Calculated properties

At the hybrid DFT (HSE06) level, the point defect Tc_Si in β-Si3N4 (net spin 0 μB at charge -3 and 1 μB at charge -4, in a metastable form at charge -4) (remark: one charge is never the lowest (negative U); an unsure charge correction) shows a configuration-coordinate difference ΔQ between the q = -3 and q = -4 equilibrium geometries of 2.76 amu^½ Å and a maximum atomic displacement between charge states -3 and -4 of 0.27 angstrom. According to harmonic transition-state theory on optB88-vdW//rev-vdW-DF2, the reaction MoCp2Cl2* → Mo(cyclo[CCHCHCHCH])CpCl2* + H* on Mo(110) precovered with 5.7 CH3 per nm² (1.75 nm² cell) (remark: the same calculation in rev-vdW-DF2 missed its lab check on clean surfaces' barriers; any barrier to entering the layer is left out; may be too fast, as any rise to the separated fragments isn't counted) has a log10 of the reactive uptake coefficient at 300 °C, excluding site blocking by the layer of 0.0. According to optB88-vdW//rev-vdW-DF2, the reaction cyclo[CCCHCHCH]* → CHCHCCCH* on Co/Si-terminated CoSi(100) precovered with 16.2 Si per nm² (1.17 nm² cell) (remark: the same calculation in rev-vdW-DF2 missed its lab check on clean surfaces' barriers; the surface itself rearranges; the layer rearranges into a lower form than its reference; an adsorbed state may be short-lived; the barrier may be far too high, as the path may not begin at the reactant's lowest pose; the layer is metastable) has a reverse activation barrier from the adsorbed product of 1.20 eV. According to r²SCAN-D4//ωB97X-D3(BJ), the oxidative addition IrH(PF3)3(g) + NH3(g) → IrH2(NH2)(PF3)3(g) (remark: the same calculation in ωB97M-V missed its lab check on activation energies; the saddle lies below the product; strong spin-orbit coupling is left out) has an enthalpy of activation at 298 K (singlet pathway, from separated reactants) of 72.1 kJ mol⁻¹. At the DD-r²SCAN level, interstitial C next to interstitial H in 4H-SiC (P63mc) (net spin 1 μB at charge 0 and 0 μB at charge -1, in a metastable form at charge -1) (remark: such values missed their lab check) shows a relaxation energy in charge state 0, from the equilibrium geometry of charge state -1 of 0.36 eV, a Huang–Rhys factor S for relaxation in charge state 0 from the geometry of charge state -1 of 4.2, an effective mode energy in charge state 0, one-dimensional 0/-1 configuration coordinate of 79 meV, a relaxation energy in charge state -1, from the equilibrium geometry of charge state 0 of 0.34 eV, a Huang–Rhys factor S for relaxation in charge state -1 from the geometry of charge state 0 of 3.9 and an effective mode energy in charge state -1, one-dimensional 0/-1 configuration coordinate of 78 meV. According to LAK on r²SCAN geometries, InGaZnO4 (R3m) with As on 11.1% of the In sites (1.4×10²¹ cm⁻³) (crystal with Ga and Zn in separate layers, periodic array of neutral dopants, at the undoped r2SCAN lattice, site symmetry m, no spin-orbit coupling) (remark: not checked against measurements; another form is close in energy, and other methods may prefer it) has a conduction electron group velocity as a fraction of the undoped band's at the filling level for one electron per dopant atom, corrected for folding by the dopant superlattice of 0.93, a fraction of spectral weight remaining in the unfolded conduction band at the one-electron-per-dopant filling level of 87 %, an As-derived fraction of the conduction band (CB) at the nominal Fermi level for one electron per impurity of 2.1 % and a percentage contribution of the replaced atom to the undoped conduction band, at the level it would fill to if each dopant gave one electron of 2.9 %. According to RPBE//rev-vdW-DF2, Rh(CH2CHCH2)3 adsorbed on Rh(111) precovered with 3.2 CH2CHCH2 per nm² (1.57 nm² cell) (remark: the same calculation in rev-vdW-DF2 missed its lab check on clean surfaces; it may split as it lands; it binds differently on the clean surface) has a shift in adsorption energy vs. the clean surface (positive if weaker) of -0.17 eV. At the DFT (r2SCAN) level, an O vacancy near the interface of amorphous Al2O3 on amorphous SiO2 (6.1 Å into the amorphous SiO2 from interface 1, total charge 0, reaction: among the atoms of Si-Si + H2O, a step that breaks O-H and forms Si-H) (remark: one path at one site in one model; a more direct path may be much lower; may include a change elsewhere in the stack; the top is that of the reactants' approach, before the bond breaks; the bond breaks after this top; not checked against measurements) shows a barrier height for the reverse reaction of 3.51 eV. At the optB86b-vdW level, a bilayer of SnSSe (S-Sn-Se from the bottom) on HfSe2 in AbC AcB stacking (sites lettered from the bottom, anions in capitals, strained to a common lattice) (remark: not checked against measurements; rough, as the gap is nearly or fully closed) shows an electrostatic potential difference (vacuum above minus vacuum below) of 311.6 mV, an in-plane rigid-layer mode frequency of 15.5 cm⁻¹ and a layer-breathing phonon frequency with the layers treated as rigid of 29.0 cm⁻¹. According to r²SCAN on HSE06 geometries, the Mg_Al-Mg_Al complex in α-Al2O3 (R-3c, #167) (charge 0, spin 1, about Ci symmetry, nucleus: O with 4 Al at 1.85 to 2.00 Å, 2.62 Å from the atom with the most spin, mean of 2 alike) has a ¹⁷O CQ of 2.02 MHz and an integrated spin magnetization in the atom's Voronoi volume of 0.031 electrons. According to RPBE on r²SCAN+rVV10 geometries, a short-circuited TiN(001)/PbZr0.5Ti0.5O3(001)/TiN(001) heterostructure with PbZr0.5Ti0.5O3 in the tetragonal P4mm phase (16 cation planes thick, ending in (Zr,Ti)O2 below and PbO above, ordered alloy, rock-salt TiN strained to fit the film, abrupt single-domain model, polarized toward the top interface) (remark: the same calculation in HSE06 missed its lab check; the electrode is strained by up to 5.5%; sensitive to spin; a band edge may be pinned at the Fermi level) has an electron barrier Φe at the interface with negative bound polarization charge of 0.28 eV, an electron injection barrier at the electrode to which the polarization points of 0.25 eV, a φBp at the interface where P points from the electrode into the film of 2.21 eV and a hole injection barrier at the electrode to which the polarization points of 2.24 eV. According to r²SCAN+rVV10, one N2 molecule in amorphous Si44O66 (SiOₓ, x = 1.5) (at one cell's bottleneck, in a ring of 6 Si and 6 O atoms, centred 1.96 Å from the nearest atom of the undisturbed glass, closest contact N to O 2.44 Å) (remark: not checked against measurements; the glass is a bond-switching model) has an ETS − E_gas for permeation (TS: highest point of the easiest path through the glass, gas: free-gas reference state) of 1.63 eV, a diffusion barrier (highest point on the lowest-barrier path through the glass, relative to the lowest-energy site) of 1.96 eV and a ZPE correction to the permeation barrier of 0.06 eV.